Calculated properties

clean Ru(0001) surface, bis(ethylcyclopentadienyl)ruthenium adsorbed on a full inhibitor layer of butylsilane (bound by SiH3(nBu) → SiC4H10* + H2; 6.3 per nm²), 10 Pa gas pressure, 1.57 nm² cell
functional: transition-state theory on rev-vdW-DF2//r2SCAN+rVV10
remark: not checked against measurements; the reference layer relaxed to a lower form; with estimated vibrations
log10(equilibrium coverage) of the molecularly adsorbed species at 250 °C, as a fraction of sites and with reactions neglected: -9.2

clean Mo(110) surface, MoCl5 adsorbed on a full inhibitor layer of octylphosphonic acid (bound by OctPO3H2 → PC8H18O3* + ½ H2; 5.9 per nm²), 10 Pa gas pressure, 1.54 nm² cell
functional: transition-state theory on rev-vdW-DF2//r2SCAN+rVV10
remark: not checked against measurements; the adsorbed precursor is ionized, so this holds only at about one per cell; with estimated vibrations
log10(equilibrium coverage) of the molecularly adsorbed species at 400 °C, as a fraction of sites and with reactions neglected: -6.0

clean Cu(110) surface, MoO2Cl2 adsorbed on a full inhibitor layer of (dimethylamino)trimethylsilane (bound by SiMe3(NMe2) → SiC5H14N* + ½ H2; 1.9 per nm²), 10 Pa gas pressure, 1.08 nm² cell
functional: transition-state theory on rev-vdW-DF2//r2SCAN+rVV10
remark: not checked against measurements; with estimated vibrations
log10(equilibrium coverage) of the molecularly adsorbed species at 400 °C, as a fraction of sites and with reactions neglected: -4.0

Si(100)-(2×1), with one NH2 and one H on each dimer, and every NH2 on the same side of the row, tricarbonyl(trimethylenemethane)ruthenium adsorbed on a full inhibitor layer of butanethiol (bound by BuSH + NH2* → C4H9S* + NH3; 3.4 per nm²), less one molecule per cell,, 1.18 nm² cell, gas at 10 Pa
functional: transition-state theory on HSE06-D3(BJ)//r2SCAN+rVV10
remark: not checked against measurements; with estimated vibrations
log10(equilibrium coverage) of the molecularly adsorbed species at 250 °C, as a fraction of sites and with reactions neglected: -8.7

disordered RuO2 layer on Ru(0001), with 3.8 OH per nm² (a model of ruthenium's native oxide), H2 adsorbed on a full inhibitor layer of bis(dimethylamino)dimethylsilane (bound by SiMe2(NMe2)2 + H* → SiC4H12N* + C2H7N; 1.9 per nm²), 1.57 nm² cell, gas at 10 Pa
functional: transition-state theory on rev-vdW-DF2//r2SCAN+rVV10
remark: r2SCAN+rVV10 missed its lab check on layers' densities and losses; its electronic state is in doubt; one patch of a glass that a learned potential made; the reference surface relaxed to a lower form
log10(equilibrium coverage) of the molecularly adsorbed species at 250 °C, as a fraction of sites and with reactions neglected: -8.2

α-cristobalite SiO2(101) surface with 4.9 NH2 groups per nm², bis(cyclopentadienyl)ruthenium adsorbed, 10 Pa gas pressure, 1.63 nm² cell
functional: transition-state theory on ωB97M-V//r2SCAN+rVV10
remark: not checked against measurements; the slab has a lower form; the surface is metastable, as it has a lower form
log10(equilibrium coverage) of the molecularly adsorbed species at 250 °C, as a fraction of sites and with reactions neglected: -5.1

amorphous HfO2 film surface with an areal OH density of 6.7/nm², tris(cyclopentadienyl)lanthanum adsorbed on a full inhibitor layer of aniline (bound by aniline + OH* → C6H6N* + H2O; 4.2 per nm²), 10 Pa gas pressure, 1.19 nm² cell
functional: transition-state theory on r2SCAN+rVV10
remark: not checked against measurements; one patch of a glass that a learned potential made; with estimated vibrations
log10(equilibrium coverage) of the molecularly adsorbed species at 250 °C, as a fraction of sites and with reactions neglected: -5.4

pristine TiN(100), Mo(CO)6 adsorbed on a full inhibitor layer of aniline (bound by aniline → C6H6N* + ½ H2; 4.5 per nm²), less one molecule per cell,, 10 Pa gas pressure, 1.78 nm² cell
functional: transition-state theory on rev-vdW-DF2//r2SCAN+rVV10
remark: not checked against measurements; its electronic state is in doubt; with estimated vibrations
log10(equilibrium coverage) of the molecularly adsorbed species at 250 °C, as a fraction of sites and with reactions neglected: -8.8

bare c-TaN(100) (distorted), MoO2Cl2 adsorbed on a full inhibitor layer of acetic acid (bound by AcOH → C2H3O2* + ½ H2; 5.2 per nm²), 10 Pa gas pressure, 1.54 nm² cell
functional: transition-state theory on optB88-vdW//r2SCAN+rVV10
remark: not checked against measurements; the adsorbed precursor is ionized, so this holds only at about one per cell; the ideal slab's distortion is peculiar to this cell; with estimated vibrations
log10(equilibrium coverage) of the molecularly adsorbed species at 400 °C, as a fraction of sites and with reactions neglected: -5.6

amorphous MoO3 with an OH density of 4.1 nm⁻², as a model of native Mo oxide, dicarbonyl(methylcyclopentadienyl)(nitrosyl)molybdenum adsorbed, 10 Pa gas pressure, 1.46 nm² cell
functional: transition-state theory on rev-vdW-DF2//r2SCAN+rVV10
remark: not checked against measurements; one patch of a glass that a learned potential made
log10(equilibrium coverage) of the molecularly adsorbed species at 250 °C, as a fraction of sites and with reactions neglected: -6.2

GaN(0001), with OH on three in four of the top Ga atoms and H2O on the rest, MoF6 adsorbed, 1.05 nm² cell, gas at 10 Pa
functional: transition-state theory on optB88-vdW//r2SCAN+rVV10
remark: not checked against measurements; includes a surface proton's move; the polar slab has an unscreened field; the slab has a lower form
log10(equilibrium coverage) of the molecularly adsorbed species at 250 °C, as a fraction of sites and with reactions neglected: -0.9

clean W(110) surface, MoCl5 adsorbed on a full inhibitor layer of butylsilane (bound by SiH3(nBu) → SiC4H11* + ½ H2; 4.7 per nm²), 10 Pa gas pressure, 1.48 nm² cell
functional: transition-state theory on rev-vdW-DF2//r2SCAN+rVV10
remark: not checked against measurements; the adsorbed precursor is ionized, so this holds only at about one per cell; with estimated vibrations
log10(equilibrium coverage) of the molecularly adsorbed species at 400 °C, as a fraction of sites and with reactions neglected: -5.6

hydroxylated ZrO2(-111) in the monoclinic phase, with 4.5 bridging OH/nm², (benzene)(1,3-cyclohexadiene)ruthenium adsorbed, 10 Pa gas pressure, 1.33 nm² cell
functional: transition-state theory on r2SCAN+rVV10
remark: not checked against measurements
log10(equilibrium coverage) of the molecularly adsorbed species at 250 °C, as a fraction of sites and with reactions neglected: -5.5

uncovered WC(0001) terminated by W, tetrakis(dimethylamido)hafnium adsorbed on a full inhibitor layer of (dimethylamino)trimethylsilane (bound by SiMe3(NMe2) → SiC4H12N* + CH3*; 1.1 per nm²), 10 Pa gas pressure, 0.88 nm² cell
functional: transition-state theory on r2SCAN+rVV10
remark: not checked against measurements; with estimated vibrations
log10(equilibrium coverage) of the molecularly adsorbed species at 250 °C, as a fraction of sites and with reactions neglected: -6.3

clean Pt(111) surface, tricarbonyl(trimethylenemethane)ruthenium adsorbed on a full inhibitor layer of pyridine (bound by pyridine → C5H4N* + ½ H2; 4.2 per nm²), less one molecule per cell,, 10 Pa gas pressure, 1.67 nm² cell
functional: transition-state theory on optB88-vdW//r2SCAN+rVV10
remark: not checked against measurements; it binds more strongly between the inhibitors; with estimated vibrations
log10(equilibrium coverage) of the molecularly adsorbed species at 250 °C, as a fraction of sites and with reactions neglected: -7.5

bare C54-TiSi2(001) slab, H2O adsorbed on a full inhibitor layer of trimethoxy(propyl)silane (bound by Si(nPr)(OMe)3 → SiC5H13O2* + CH3O*; 1.3 per nm²), 10 Pa gas pressure, 1.57 nm² cell
functional: transition-state theory on r2SCAN+rVV10
remark: this method missed its lab check on layers' densities and losses; the slab has a lower form
log10(equilibrium coverage) of the molecularly adsorbed species at 250 °C, as a fraction of sites and with reactions neglected: -3.2

Si0.5Ge0.5(100)-(2×1), with one Cl on each dimer atom, SiCl4 adsorbed, 1.22 nm² cell, gas at 10 Pa
functional: transition-state theory on optB88-vdW//r2SCAN+rVV10
remark: not checked against measurements; one random arrangement of the alloy
log10(equilibrium coverage) of the molecularly adsorbed species at 250 °C, as a fraction of sites and with reactions neglected: -8.7

amorphous Si3N4 with 4.3 NH2 and 4.3 NH per nm², HfCl4 adsorbed on a full inhibitor layer of (3-aminopropyl)triethoxysilane (bound by APTES → SiC9H22NO3* + H*; 1.7 per nm²), less one molecule per cell,, 1.16 nm² cell, gas at 10 Pa
functional: transition-state theory on rev-vdW-DF2//r2SCAN+rVV10
remark: not checked against measurements; one patch of a glass that a learned potential made; the slab has a lower form; with estimated vibrations
log10(equilibrium coverage) of the molecularly adsorbed species at 250 °C, as a fraction of sites and with reactions neglected: 0.0

amorphous Al2O3 film surface with an areal OH density of 7.2/nm², H2 adsorbed on a full inhibitor layer of trimethoxy(phenyl)silane (bound by SiPh(OMe)3 + H* → SiC8H11O2* + CH4O; 1.8 per nm²), 10 Pa gas pressure, 1.11 nm² cell
functional: transition-state theory on r2SCAN+rVV10
remark: this method missed its lab check on layers' densities and losses; one patch of a glass that a learned potential made; the slab has a lower form
log10(equilibrium coverage) of the molecularly adsorbed species at 250 °C, as a fraction of sites and with reactions neglected: -8.5

amorphous Si2N2O with surface coverages of 1.7 nm⁻² for NH2, 3.4 nm⁻² for OH and 3.4 nm⁻² for NH, tetrakis(tert-butoxo)hafnium adsorbed, 10 Pa gas pressure, 1.18 nm² cell
functional: transition-state theory on HSE06-D3(BJ)//r2SCAN+rVV10
remark: not checked against measurements; a lower, reacted state exists; crowded by its periodic images; one patch of a glass that a learned potential made; the slab has a lower form
log10(equilibrium coverage) of the molecularly adsorbed species at 250 °C, as a fraction of sites and with reactions neglected: -6.7

hydroxylated rutile SnO2(110), with 4.7 terminal OH and 4.7 bridging OH per nm², (cyclopentadienyl)tris(dimethylamido)hafnium adsorbed, 1.29 nm² cell, gas at 10 Pa
functional: transition-state theory on rev-vdW-DF2//r2SCAN+rVV10
remark: not checked against measurements; an electron probably moves on adsorption; sensitive to the slab's thickness
log10(equilibrium coverage) of the molecularly adsorbed species at 250 °C, as a fraction of sites and with reactions neglected: -7.9

amorphous Ta2O5 with 4.7 OH per nm², carrying the product of Mo(cht)(CO)3 → Mo(cht)(CO)2* + CO, H2 adsorbed, 1.27 nm² cell, gas at 10 Pa
functional: transition-state theory on optB88-vdW//r2SCAN+rVV10
remark: not checked against measurements; one patch of a glass that a learned potential made; the slab has a lower form
log10(equilibrium coverage) of the molecularly adsorbed species at 250 °C, as a fraction of sites and with reactions neglected: -8.5

clean Co(0001) surface, HfCl4 adsorbed on a full inhibitor layer of trimethoxy(propyl)silane (bound by Si(nPr)(OMe)3 → SiC6H15O3* + ½ H2; 1.4 per nm²), 10 Pa gas pressure, 1.47 nm² cell
functional: transition-state theory on r2SCAN+rVV10
remark: not checked against measurements; the inhibitors move aside, over an unknown barrier; with estimated vibrations
log10(equilibrium coverage) of the molecularly adsorbed species at 250 °C, as a fraction of sites and with reactions neglected: 0.0

hydroxylated wurtzite ZnO(0001), with 5.6 bridging OH per nm², MoO2Cl2 adsorbed on a full inhibitor layer of (dimethylamino)trimethylsilane (bound by SiMe3(NMe2) + H* → SiC3H9* + C2H7N; 2.8 per nm²), 1.44 nm² cell, gas at 10 Pa
functional: transition-state theory on rev-vdW-DF2//r2SCAN+rVV10
remark: not checked against measurements; the polar slab has an unscreened field; with estimated vibrations
log10(equilibrium coverage) of the molecularly adsorbed species at 400 °C, as a fraction of sites and with reactions neglected: -11.5